Computed values

| crystal | case | functional | remark | result |
|---|---|---|---|---|
| zinc-blende GaAs | H interstitial defect, charge 0, spin 1/2, about C3v symmetry, nucleus: Ga with 4 As at 2.43 to 2.46 Å, 6.8 Å from the atom with the most spin, mean of 3 alike | DFT-HSE06 | this charge is never the stable one | net spin on the atom (in its Voronoi cell) 0.013 electrons; net s spin on the atom (in its PAW sphere) 0.004 electrons; net p spin on the atom (in its PAW sphere) 0.003 electrons; net d spin on the atom (in its PAW sphere) 0.003 electrons |
| β-Si3N4 | Mg–vacancy defect pair (Mg(Si)–V(N)), N sublattice position coordinated by 3 Si atoms, mean separation 1.74 Å, total spin magnetization 1 μB (charge state -2), 0 μB (charge state -3) | DFT-HSE06 | the pair isn't bound at some charges; such values missed their lab check | emission width at 0 K (hole capture at charge -3) 0.56 eV |
| decomposition CH2OH* → HCHO* + H* over Si-terminated IrSi(011), indexed with b < a < c | - | rev-vdW-DF2 | - | O-H distance in the transition state (breaking bond) 1.26 Å; magnitude of the transition state's imaginary frequency (rigid slab) 1292 cm-1; net Bader charge on the adsorbate in the transition state -0.53 e; zero-point correction to the forward barrier -0.16 eV |
| CH2 adsorbate on a hydroxylated monoclinic HfO2(-111) surface with terminal and bridging OH coverages of 2.3 and 2.3 per nm², respectively | coverage 0.76 per nm², reacted: CH3 (with H from the surface, on O) | r²SCAN+rVV10 | not checked against measurements; other products may be lower | reactive adsorption energy from the gas (negative if exothermic) -3.78 eV |
| a-In–Ga–Zn–O with cation ratio In:Ga:Zn = 10:1:1 | In atom (bonded to 6 O; 3.71 Å from the defect) at interstitial H (charge -1; as H on metal; nearest metals In at 1.8 Å, In at 2.0 Å, Ga at 3.2 Å, In at 3.3 Å and Zn at 3.5 Å) | LAK on r²SCAN geometries | such values missed their lab check, which had only other elements; a learned potential made the glass; usually not the lowest form at this charge; the sign means little, as η is near 1 | quadrupole coupling C_Q of ¹¹⁵In 233 MHz |
| AlH3(NEtMe2) adsorbed on α-cristobalite SiO2(101) with 4.9 single silanols per nm² | molecular adsorbate, areal density 0.61 nm⁻² | r²SCAN+rVV10 | this method missed its lab check | adsorption energy (negative if bound) -0.84 eV |
| TaCl4* + NH* formation from Ta(NH)Cl4* on the (10-11) plane of ε-TaN with a terminating N layer | - | r²SCAN+rVV10//rev-vdW-DF2 | this method puts whole depositions too far uphill; a bond is so stretched that an adsorbate may be little more than its pieces | reaction energy (each species adsorbed separately) -0.65 eV |
| O-site vacancy in a low-density amorphous InGaZnO4 model (4.75 g/cm³) | site average | HSE06 (relaxed in HSE06) | a learned potential made the glass; not checked against measurements; the RPA puts such levels lower in energy | transition level below conduction band (+2/0) 0.48 eV; transition level below conduction band (+2/0, after any downhill hop at each charge) 0.34 eV; transition level below conduction band (+2/0, with both charges kept at one site) 0.55 eV |
| an isolated pair of neutral Si and Sr atoms | lowest electronic state found, head-on collision, by centre-of-mass energy | scalar-relativistic ωB97M-V | not checked against measurements | distance of closest approach (at 1000 eV) 0.515 Å; distance of closest approach (at 3000 eV) 0.3378 Å |
| reaction MoO2(acac)2* → MoO2(CH3C(O)CC(CH3)O)(acac)* + H* on Mo(110) precovered with 11.4 Si per nm² | 1.75 nm² cell, acac: acetylacetonate | harmonic transition-state theory on optB88-vdW//rev-vdW-DF2 | the same calculation in rev-vdW-DF2 missed its lab check on clean surfaces' barriers; the barrier may be too high, as the path starts above the reactants' lowest state; may be too fast, as any rise to the separated fragments isn't counted | log10 of the forward rate constant in s⁻¹ (200 °C) -10.0; log10 of the forward rate constant in s⁻¹ (300 °C) -6.8; log10 of the forward rate constant in s⁻¹ (400 °C) -4.6; log10 of the reaction probability per collision from the gas (300 °C) 0.0 |
| the reaction Ti(N(CH3)2)* → Ti(CH3NCH2)* + H* on N/Ti-terminated TiN(100) | - | r²SCAN+rVV10//rev-vdW-DF2 | the same calculation in rev-vdW-DF2 missed its lab check; the barrier may be too low, as DFT didn't follow the whole path; the top lies below the separated reactants or products | activation barrier from the adsorbed reactant 0.50 eV |
| single Sr atom inserted into an amorphous SiCN:H network with 39 at.% H | net charge +2, Fermi energy at midgap, cell average over ground-state sites | DFT-r2SCAN | not checked against measurements; the glass is a bond-switching model; the glass settled further in some cells | solution energy (against bulk Sr) -0.02 eV; solution energy (against a free Sr atom) -1.85 eV |
| isolated neutral Al–Ru atom pair | lowest potential curve found, separated-atom asymptote set to zero | scalar-relativistic CCSD(T) | not checked against measurements | interaction energy (0.2 Å apart) 10439.7 eV; interaction energy (0.25 Å apart) 6397.6 eV; interaction energy (0.3 Å apart) 4184.4 eV; interaction energy (0.35 Å apart) 2899.0 eV; interaction energy (0.4 Å apart) 2086.4 eV; interaction energy (0.45 Å apart) 1503.5 eV |
| Nb on Mo's site beside O on S's site in free-standing monolayer 2H-MoS2 | - | rev-vdW-DF2 | not checked against measurements | formation energy when neutral (from bcc Nb, O2 gas, bcc Mo and α-S) -1.88 eV |
| isolated neutral Cu–Xe atom pair | lowest potential curve found, separated-atom asymptote set to zero | scalar-relativistic MP2 | not checked against measurements | interaction energy (2.2 Å apart) 0.596 eV; interaction energy (2.4 Å apart) 0.226 eV; interaction energy (2.6 Å apart) 0.099 eV |
| Co substituting for Al at the coincidence interface of RuAl(110) with Ti-terminated TiN(111) | one solute atom per 1.64 nm², matched at 13:21 surface cells, rotated by 11.3°, TiN strained by 1.7% and -1.2% | RPBE | the same calculation in r2SCAN missed its lab check; an idealized interface, with no sites tried inside the TiN; the conductor would break within itself first | Rice-Wang change in the work of separation per solute atom (negative if embrittling) (solute on the TiN fracture surface) 2.07 eV |